splitting of the cyclic adsorbate CH(O)CHCHCHCHCH into adsorbed C₆H₆ and one oxygen adatom on the (100) face of rhodium | rev-vdW-DF2 | r(O···C) of the scissile bond in the transition structure 1.89 Å | absolute value of the transition-state imaginary frequency, frozen slab 425 1/cm | Bader charge on the adsorbate in the transition state (net) -0.72 e | ZPE correction to E_a,fwd -0.04 eV
elementary step HCOOH* → CHOH* + O* on the Ru(0001) surface precovered by 3.1 Me-amd nm⁻², 1.59 nm² cell, Me-amd: N,N'-dimethylacetamidinate | rev-vdW-DF2 | r(O···C) of the scissile bond in the transition structure 1.95 Å | absolute value of the transition-state imaginary frequency, frozen slab 434 1/cm | Bader charge on the adsorbate in the transition state (net) -0.90 e | ZPE correction to E_a,fwd -0.05 eV